Simulation summary

When the Si-F pair (SiZr–FO) in monoclinic zirconium oxide (charge +1, on the O site with 3 Zr at 2.05 to 2.16 Å) is calculated with r²SCAN (remark: such values missed their lab check, which had only other elements), the initial-state Zr 3d core-level binding energy shift relative to the pristine crystal for an atom 3.1 Å from the defect center is 0.04 eV, the initial-state Zr 3d core-level binding energy shift relative to the pristine crystal for an atom 3.2 Å from the defect center is 0.33 eV, the initial-state Zr 3d core-level binding energy shift relative to the pristine crystal for an atom 3.3 Å from the defect center is 0.28 eV and the initial-state Zr 3d core-level binding energy shift relative to the pristine crystal for an atom 3.9 Å from the defect center is 0.29 eV.